First-principles data

FeSi-type RuSi in P213, neutral Si-on-Ru antisite, 32-atom cell, Si-rich; PET-OMat-S (machine-learned potential); defect formation energy 0.4 eV
HfTi2Si3C6 in #157, neutral titanium vacancy, relative to the pure elements, supercell of 36 atoms; PET-OMat-S (machine-learned potential); defect formation energy 7.1 eV
CaNiZnP2 in I-4m2, neutral P vacancy, 25-atom cell, from the pure elements; DFT-PBE (remark: doubtful: it includes the strain energy of another functional's geometry); defect formation energy -0.2 eV
NbS2 (niobium disulphide) in #194, neutral interstitial hydrogen, Nb-rich environment, 24 atoms per supercell; PET-OMat-S (machine-learned potential) (remark: doubtful: it includes the strain energy of another functional's geometry); defect formation energy -0.3 eV
HfTiO4 (hafnium titanate) in #18, neutral oxygen vacancy (next to 2 Hf and 1 Ti), relative to the pure elements, supercell of 24 atoms; DFT-r2SCAN (remark: doubtful); defect formation energy 6.6 eV
Cu2CdSnO4 in #149, neutral oxygen vacancy (4-fold site), relative to the pure elements, supercell of 24 atoms; MACE-MPA-0 (machine-learned potential); defect formation energy 3.5 eV
Ge3Si in #186, neutral silicon on the germanium site (next to 1 Ge and 3 Si), Ge-rich environment, 32 atoms per supercell; PET-OMat-S (machine-learned potential); defect formation energy 0.0 eV
MgZnO2 in #156, neutral magnesium on the zinc site, relative to the pure elements, supercell of 36 atoms; DFT-PBE (remark: doubtful: it includes the strain energy of another functional's geometry); defect formation energy -2.2 eV
Li3Ag3Cl5Br in #156, neutral silver self-interstitial, relative to the pure elements, supercell of 36 atoms; PET-OMat-S (machine-learned potential); defect formation energy 1.5 eV
Tl3ClBr2 in #187, neutral chlorine vacancy, biaxial ε∥ = -2.4%, (0001) plane in the ordered lattice's basis, cell size 24 atoms, μi at pure-element values; DFT-PBEsol (remark: doubtful: it includes the strain energy of another functional's geometry); defect formation energy 3.7 eV
Sn3Se2Te in P-3m1, neutral Se vacancy, 24-atom cell, from the pure elements; DFT-PBE (remark: doubtful: it includes the strain energy of another functional's geometry); defect formation energy 2.0 eV
khatyrkite (Al2Cu), neutral interstitial nitrogen, Al-rich environment, 24 atoms per supercell; vdW-DF-C09 (remark: doubtful: it includes the strain energy of another functional's geometry); defect formation energy -1.6 eV
WMoS2Se2 in #187, neutral selenium vacancy, relative to the pure elements, supercell of 24 atoms; MACE-MPA-0 (machine-learned potential) (remark: doubtful: it includes the strain energy of another functional's geometry); defect formation energy 2.1 eV
Ga2Al4PAs5 in Cm, neutral Al vacancy (site 4 of 4), 36-atom cell, from the pure elements; MACE-MPA-0+D3(BJ) (machine-learned potential); defect formation energy 3.6 eV
WMoN2 in #194, neutral molybdenum on the tungsten site, relative to the pure elements, supercell of 32 atoms; AM05 (remark: doubtful: it includes the strain energy of another functional's geometry); defect formation energy -0.6 eV
double perovskite Ba2MgWO6 in Fm-3m, neutral Mg interstitial, 30-atom cell, from the pure elements; DFT-r2SCAN (remark: doubtful: it includes the strain energy of another functional's geometry); defect formation energy 4.1 eV
SnGe3Si2N8 in #6, neutral nitrogen vacancy (site 2 of 8), relative to the pure elements, supercell of 28 atoms; DFT-PBE; defect formation energy 1.7 eV
TiSnSe4 in P-3m1, neutral Ti vacancy, 24-atom cell, from the pure elements; PET-OMAD-S (machine-learned potential) (remark: doubtful: it includes the strain energy of another functional's geometry); defect formation energy 5.1 eV
In4As3P in P-43m, neutral As interstitial, 32-atom cell, from the pure elements; MACE-MPA-0+D3(BJ) (machine-learned potential); defect formation energy 2.1 eV
GeSiC2 in #115, neutral germanium on the silicon site, relative to the pure elements, supercell of 32 atoms; PET-OMat-S+D3(BJ) (machine-learned potential); defect formation energy 1.3 eV
Zr2CN in #166, neutral carbon vacancy, relative to the pure elements, supercell of 28 atoms; DFT-PBEsol; defect formation energy 1.5 eV
cuprite-type argentous oxide, neutral oxygen vacancy, Ag-rich environment, 48 atoms per supercell; PBE+D4 (remark: doubtful: it includes the strain energy of another functional's geometry); defect formation energy -0.7 eV
ScInAl2N4 in #156, neutral scandium vacancy, relative to the pure elements, supercell of 32 atoms; MACE-MPA-0 (machine-learned potential); defect formation energy 8.5 eV
NbSSe in #187, neutral sulfur vacancy, relative to the pure elements, supercell of 24 atoms; PBE+D3(BJ); defect formation energy 2.8 eV
CdZnSe2 in P-4m2, neutral Cd vacancy, 32-atom cell, from the pure elements; DFT-PBEsol; defect formation energy 3.1 eV
Ga4Al4P3As5 in #6, neutral aluminum vacancy (site 4 of 4), relative to the pure elements, supercell of 32 atoms; DFT (LDA) (remark: doubtful: it includes the strain energy of another functional's geometry); defect formation energy 4.5 eV
Hf2CN in #164, neutral hafnium vacancy, relative to the pure elements, supercell of 36 atoms; r2SCAN+SOC (remark: doubtful: it includes the strain energy of another functional's geometry); defect formation energy 6.1 eV
GeSn7 in P-43m, neutral Ge interstitial, 32-atom cell, Sn-rich; RPBE (remark: doubtful: it includes the strain energy of another functional's geometry); defect formation energy 1.7 eV
BaGa4Se7 in Pc, neutral Se vacancy (site 4 of 7), 24-atom cell, from the pure elements; DFT-PBEsol (remark: doubtful); defect formation energy 2.6 eV
Cd2SeTe in #115, neutral cadmium on the tellurium site, relative to the pure elements, supercell of 32 atoms; PET-OMAD-S (machine-learned potential); defect formation energy 2.3 eV
MgCdHgSe3 in #156, neutral mercury on the magnesium site, relative to the pure elements, supercell of 24 atoms; revPBE (remark: doubtful: it includes the strain energy of another functional's geometry); defect formation energy 2.4 eV
chalcopyrite zinc silicon diarsenide in #122, neutral arsenic vacancy, relative to the pure elements, supercell of 32 atoms; DFT-PBE (remark: doubtful: it includes the strain energy of another functional's geometry); defect formation energy 2.5 eV